Ba1 S4 W1 (I41/a); HSE06; atomic volume 29 Å³/atom
Lu2In2GaN5 (R-3m); PBEsol; atomic volume 12 Å³/atom
Cd1 Mg1 Se2 (R3m), -3.6% uniaxial strain along [0001], other dimensions held; PBEsol; calculated minimum direct energy gap 1.310 eV
Pt1 Sr1 Zn1 (P-6m2); PET-OMAD-S (machine-learned potential); minimum optical phonon frequency ω_min at the Γ point (imaginary modes negative) 84.59 cm⁻¹
Al2 Ga2 N3 P1 (P3m1), -0.8% biaxial strain in the (0001) plane; r2SCAN; calculated VBM–CBM gap 0.0 eV
Al1 In1 Se1 Te3 Zn1 (P1); PBEsol; directionally averaged hole effective mass (harmonic mean) 0.258 m_e; polycrystalline shear modulus in the Voigt-Reuss-Hill approximation 18.54 GPa; Hill Young's modulus EH 46.86 GPa; Poisson's ratio (Hill) 0.264; longitudinal wave velocity of the polycrystalline aggregate 3.288 km/s
Cu1 Rh1 (P4mm); HSE06; E_f 0.1 eV per atom
Mo1 S4 Sn1 (Cm); LDA; E_f -0.5 eV per atom
Cu2 Hf1 Se5 Sr2 (C2/m); PBEsol (remark: without LO-TO splitting); top zone-centre optical mode 215 cm⁻¹
In2 N5 Sc3 (R-3m); r²SCAN+rVV10; E_f -1.3 eV per atom
Sc6 Si1 Sn2 Te3 (C2/m), at 1 GPa; PBEsol; calculated VBM–CBM gap 0.0 eV
Ir2 Pt1 Si4 (R-3m), at 3 GPa; r2SCAN; a 3.745 Å; cell parameter along the c axis 26.25 Å; mass density 10.81 g/cm³; mean nearest-neighbour distance 2.425 Å; average nearest-neighbor distance at the 8-coordinate Ir site 2.498 Å